* a free-standing (001) film of 6 cation layers cut from monoclinic (P21/c) ZrO2, with 3 H2O taken up on each face per 27 Å² cell: r2SCAN+rVV10 (remark: not checked against measurements; some molecules are loosely bound and turn easily; sensitive to the arrangement of H) mean Bader charge of H2O bound to no cations (at the face with the higher vacuum level) 0.00 e, mean bond length of H2O with 1 nearest-neighbour cation at the face of higher vacuum energy 2.38 Å, average partial charge (Bader) on H2O attached to 1 cation on the face where the vacuum level is higher 0.00 e
* slab model of the tetragonal HfO2 (100) surface (P42/nmc, free-standing, 8 cation layers), hkl in the 3.6 × 3.6 × 5.2 Å cell setting, 3 H2O/37 Å² adsorbed on each face: r2SCAN+rVV10 (remark: not checked against measurements; it may have no barrier to the lower form; only metastable) mean Bader charge on H2O at the surface with no bonds to cations 0.00 e, average bond length of surface H2O bonded to 1 metal atom 2.24 Å, mean Bader charge of surface μ_1-H2O 0.01 e